## freestanding ZrO2 membrane with (101) faces and 8 cation layers, derived from the polar oIII polymorph (Pca2_1), polar axis c, with 1 × (F⁻ added on the positive face and H⁺ added on the negative face) per 37 Å² cell
HSE06 on r2SCAN+rVV10 geometries results
remark: not checked against measurements; sensitive to the arrangement of H; the k-mesh can miss a band edge
bulk-referenced electron affinity (positive polarization face): 2.07 eV
electron affinity E_vac − EC (bulk EC, surface with negative bound polarization charge): 1.32 eV

## amorphous multicomponent oxide with In, Ga and Zn cations in a mole ratio of 4:1:1, O atom (bonded to 3 In; 2.76 Å from the defect) at an O vacancy holding one H (charge -1; as H on metal; the missing O was bonded to 3 In and 1 Ga; nearest metals In at 2.2 Å, In at 2.2 Å, Ga at 2.6 Å, In at 2.9 Å and In at 3.0 Å)
DFT-r2SCAN results
remark: not checked against measurements; a learned potential made the glass; metals trap two of the electrons, and in HSE06 such forms are almost never as stable as charge +1; includes a lasting rearrangement of the glass; without the cell's charged background, about 0.2 eV higher per unit of positive charge; with the core hole its sign may differ
initial-state O 1s core-level shift (CLS) from the mean O binding energy in the defect-free film: -0.07 eV
initial-state chemical shift of the O 1s XPS binding energy from the same atom's defect-free value: 0.11 eV

## clean Ru(0001), reaction Ru(chd)(CO)3 → Ru(chd)(CO)2* + CO* (Ru(chd)(CO)3 = tricarbonyl(1,3-cyclohexadiene)ruthenium) at a full inhibitor layer of butanal (bound by butanal → C4H7O* + ½ H2; 3.8 per nm²), 1.57 nm² cell
r2SCAN+rVV10 results
remark: not checked against measurements; an unconfirmed saddle
ΔETS (vs. separated reactants): 0.43 eV
activation energy from the adsorbed state: 1.19 eV
transition-state energy difference between the inhibited and uninhibited surfaces (inhibited − uninhibited, each at its best site): 4.50 eV

## rhombohedral CsGa7 [R-3m], r2SCAN structure
HSE06 + Boltzmann transport with a constant mean free path results
remark: the same calculation in r2SCAN missed its lab check; so anisotropic that a polycrystal's value can lie far from the mean
nH(295 K) from the magnitude of the mean Hall coefficient: 0.110 ×10²² cm⁻³
Hall mobility per nanometre of carrier mean free path (T = 295 K): 11.2 cm2/V·s

## Rh(100) surface carrying 0.9 adsorbed oxygen atoms per nm², with no termination before adsorption, reaction H2O(g) → O(surface) + H2(g), 1.15 nm² cell
r2SCAN+rVV10 results
remark: this method missed its lab check; its electronic state is in doubt
ΔEr averaged over coverage from 0 to this value: 0.16 eV

## amorphous-phase InGaZnO4, Ga atom (with a share of the trapped electrons; neighbours O at 1.88, 1.88, 1.90, 2.07 and 2.09 Å; nearest metal In at 2.93 Å; 2.24 Å from the defect) at an O vacancy (charge 0; the missing O was bonded to 3 In and 1 Ga; nearest metals In at 1.7 Å, In at 2.2 Å, Ga at 2.2 Å, In at 2.3 Å and Ga at 3.5 Å)
DFT-r2SCAN results
remark: such values missed their lab check; a learned potential made the glass; it may ionize in a larger cell
gallium-71 quadrupolar coupling C_Q: -19.5 MHz
electric-field-gradient (EFG) asymmetry η: 0.58

## isolated neutral Mg–Cu atom pair, lowest electronic state found
scalar-relativistic r2SCAN results
ε_HOMO(R = 1 Å): -3.72 eV
ε_HOMO(R = 1.1 Å): -3.64 eV
ε_HOMO(R = 1.2 Å): -3.63 eV
ε_HOMO(R = 1.3 Å): -3.65 eV
ε_HOMO(R = 1.4 Å): -3.67 eV
ε_HOMO(R = 1.5 Å): -3.71 eV

## gas-phase dissociative ionization e⁻ + AsH(iPr) → As(iPr) + H⁺ + 2 e⁻
r2SCAN-D4//ωB97X-D3(BJ) results
remark: not checked against measurements
thermochemical onset at 0 K: 16.51 eV

## OH-terminated m-HfO2(-111) (terminal OH: 2.3 nm⁻², bridging OH: 2.3 nm⁻²), Hf atom (in Br3Hf; bonded to 3 Br, and to 3 O of the surface) of reacted HfBr4 (split into Br3Hf (on Hf and O) and Br (on Hf)), coverage 0.76 per nm²
HSE06 ΔSCF on r2SCAN+rVV10 geometries results
remark: not checked against measurements; other products may be lower; less sure for a transition metal in a compound
Hf 4f7/2 binding energy shift relative to Hf bonded to 4 Br in gas-phase HfBr4: -1.66 eV

## amorphous In-Ga-Zn oxide (In:Ga:Zn = 1:3:6), In atom (bonded to 5 O; to 6 O without the defect; 2.59 Å from the defect) at an O vacancy (charge 0; the missing O was bonded to 2 In, 1 Ga and 1 Zn; nearest metals Zn at 1.8 Å, In at 1.8 Å, Ga at 2.3 Å, In at 2.6 Å and Zn at 3.3 Å)
LAK on r2SCAN geometries results
remark: such values missed their lab check, which had only other elements; a learned potential made the glass; it may ionize in a larger cell
quadrupole coupling constant C_Q of ¹¹⁵In: 243 MHz

## α-Al2O3, magnesium incorporated on the aluminum sublattice (Mg_Al), charge +1, spin 1, about C1 symmetry, nucleus: O with 4 Al at 1.87 to 2.02 Å, 2.48 Å from the atom with the most spin
DFT-HSE06 results
¹⁷O isotropic hyperfine coupling constant: -9.40 MHz
¹⁷O axial hyperfine parameter b with A∥ = a + 2b: -12.6 MHz
e²qQ/h for ¹⁷O: -1.08 MHz
EFG asymmetry (Vxx − Vyy)/Vzz: 0.78
spin-up minus spin-down electron count in the atom's Voronoi cell: 0.145 electrons
local s-channel spin population (PAW-sphere projection): 0.003 electrons

## gas-phase ion-pair formation e⁻ + MoO2(OMe)2 → MoO(OMe)2⁺ + O⁻ + e⁻
B2GP-PLYP-D3(BJ)//ωB97X-D3(BJ) results
remark: not checked against measurements
thermochemical onset at 0 K: 12.44 eV

## a shorted capacitor of polar (Pca21) HfO2 (111) between N-ended WN(0001) electrodes, 6 cation planes thick, NiAs-type WN strained to fit the film, abrupt single-domain model, polarization counted from cubic fluorite
PBEsol on r2SCAN+rVV10 geometries results
remark: the same calculation in r2SCAN+rVV10 missed its lab check; the electrode is strained by up to 5.0%; an electrode reconstructed; includes any change in the interface's bonding
n-type Schottky barrier for P away from the electrode relative to P toward it: -0.81 eV

## amorphous TiO2 with 4.1 OH per nm², reaction [C5H7O2]* + HfCl4 → Cl* + [C5H7O2]HfCl3* at a full inhibitor layer of acetylacetone (enol) (bound by Hacac + OH* → C5H7O2* + H2O; 2.0 per nm²), 1.46 nm² cell, gas at 10 Pa
transition-state theory on r2SCAN+rVV10 results
remark: not checked against measurements; a higher saddle may lie on the way; one patch of a glass that a learned potential made; with estimated vibrations
log₁₀ of the Arrhenius prefactor for the surface reaction starting from the adsorbed state, in s⁻¹, at 250 °C: 13.1
common logarithm of the forward reaction rate coefficient (per second, from the adsorbed state) at 250 °C: 0.8

## the gas-phase dissociative electron attachment e⁻ + SbMe2(NCO) → SbMe(NCO)⁻ + CH3
r2SCAN-D4//ωB97X-D3(BJ) results
remark: not checked against measurements
thermochemical onset at 0 K: 0.93 eV

## the aqueous equilibrium [Hg(NH3)(H2O)5]²⁺ + NH3 ⇌ [Hg(NH3)2(H2O)2]²⁺ + 3 H2O
r2SCAN-D4/SMD//B3LYP-D4 with 12 explicit outer waters results
remark: the same calculation in ωB97M-V/SMD missed its lab check; the method's mean absolute error on like measurements is 1.9 log units
log10 of the stability constant at 25 °C: 7.7

## SiO2(101) (α-cristobalite, 4.9 NH2/nm²), reaction N-H* + AlMe3 → N-AlMe2* + CH4 (first ligand exchange), 1.63 nm² cell
HSE06-D3(BJ)//r2SCAN+rVV10 results
remark: r2SCAN+rVV10 missed its lab check on barriers; the surface is metastable, as it has a lower form
energy barrier relative to the adsorbed reactants: 1.26 eV
transition state energy ETS referenced to the non-interacting reactants: -0.31 eV
E(TS) − E(adsorbed products): 1.42 eV

## clean W(110), Cl atom (bonded to Hf) of intact adsorbed HfCl4, coverage 0.88 per nm²
PBEsol ΔSCF on r2SCAN+rVV10 geometries results
remark: its lab check passed, but had no case like this; a charge-transfer final state, so the main line may lie higher
Cl 2p3/2 core-level binding energy relative to EF (calibrated against one experimental peak): 198.30 eV

## amorphous multicomponent oxide with In, Ga and Zn cations in a mole ratio of 4:2:3, In atom (bonded to 5 O; 3.58 Å from the defect) at interstitial H (charge -1; as H on metal; nearest metals In at 1.9 Å, In at 1.9 Å, Zn at 3.5 Å, Zn at 3.5 Å and In at 3.6 Å)
DFT-r2SCAN results
remark: such values missed their lab check, which had only other elements; a learned potential made the glass; usually not the lowest form at this charge; includes a lasting rearrangement of the glass
quadrupole coupling constant C_Q of ¹¹⁵In: 329 MHz
electric-field-gradient (EFG) asymmetry η: 0.79

## pair of neutral Pd atoms in vacuum, lowest electronic state found, relative to the separate atoms
scalar-relativistic ωB97M-V results
remark: not checked against measurements
energy relative to the separated atoms at R = 0.8 Å: 572.3 eV
energy relative to the separated atoms at R = 0.9 Å: 342.9 eV
energy relative to the separated atoms at R = 1 Å: 213.6 eV
energy relative to the separated atoms at R = 1.1 Å: 137.3 eV
energy relative to the separated atoms at R = 1.2 Å: 88.69 eV
energy relative to the separated atoms at R = 1.3 Å: 57.41 eV

## beta-Si3N4 [P63/m], cerium incorporated on the silicon sublattice (Ce_Si)
r2SCAN with HSE06 band edges results
remark: a charge may not be stable; the carriers may be the host's own; a further charge may be stable; not checked against measurements
lowest stable charge state q: -2 e

## interstitial H in amorphous In-Zn oxide (In:Zn = 5:1), 174-atom sample no. 5
HSE06 (relaxed in HSE06) results
remark: a learned potential made the glass; the activation energy is too high, to judge by measurements
activation energy for long-range migration out of the deepest trap site, charge +1: 1.38 eV

## the reaction AlClI* → AlCl* + I* on Al/Co-terminated CoAl(110)
rev-vdW-DF2 results
Al-I separation at the saddle point for the dissociating bond: 4.29 angstrom
absolute value of the transition-state imaginary frequency, frozen slab: 40 cm⁻¹
transition-state net Bader charge of the adsorbate: 0.41 e
zero-point energy contribution to the forward activation barrier: -0.01 eV

## Ge-Si cleavage by aqueous HF/CH3COOH in a GeH2(SiH3)-SiH3 cluster representing SiGe, 3 further explicit waters, etchant at 1 mol/L, its parts already together, direct path with no adduct
ωB97M-V/SMD//B3LYP-D4 results
remark: this method missed its lab check; the change with temperature is unreliable; ωB97M-V's barriers for Ge and SiGe are far above those from measured etch rates
activation free energy at 80 °C (largest rise from the reactants or any earlier minimum): 176.2 kJ/mol
lg(k/s⁻¹) per bond from Eyring theory at 80 °C and c(preassociated etchant) = 1 mol/L: -13.2